Calculated properties

According to B3LYP-D4/C-PCM with no outer waters, [Sn(C2HO4)(H2O)3]+ in aqueous media (roughly square pyramidal, singlet, ligand bound by 2 carboxyl O, protonated at carboxyl O; ligand, in any protonation state: oxalate) has a shortest Sn–O bond distance to the ligand's carboxyl O of 2.340 Å, a d_max(Sn–O_carboxyl) of 2.398 Å, a r_min(Sn–O_water) of 2.475 Å and a length of the longest tin–water bond of 2.509 Å.